When Ca substituting for Ga at the (111) coherent twin boundary in GaP (gallium phosphide) (F-43m) (rotation twin, charge state -1, relative to the same bulk site on the lower-energy side of the polar boundary) is calculated with r2SCAN (VASP) (remark: not checked against measurements; uncertain by about 0.005 eV from the potential step across the fault), the site energy (1.2 Å from the fault's middle towards the anion face, in hexagonal stacking) is -0.058 eV, the site energy (2.0 Å from the fault's middle towards the cation face, in cubic stacking) is -0.126 eV, the site energy (4.3 Å from the fault's middle towards the anion face, in cubic stacking) is 0.016 eV, the site energy (5.1 Å from the fault's middle towards the cation face, in cubic stacking) is 0.005 eV and the site energy (7.5 Å from the fault's middle towards the anion face, in cubic stacking) is 0.004 eV. We ran r2SCAN (VASP) on As-site C at the (111) ISF in InAs (indium arsenide) (F-43m) (charge state -1, relative to its bulk site on the lower-energy side of the polar fault) (remark: not checked against measurements; uncertain by about 0.005 eV from the potential step across the fault) and found that its site energy (0.4 Å from the fault's middle towards the anion face, in hexagonal stacking) is 0.042 eV, its site energy (3.1 Å from the fault's middle towards the cation face, in hexagonal stacking) is 0.044 eV, its site energy (4.0 Å from the fault's middle towards the anion face, in cubic stacking) is 0.011 eV and its site energy (11.1 Å from the fault's middle towards the anion face, in cubic stacking) is 0.001 eV.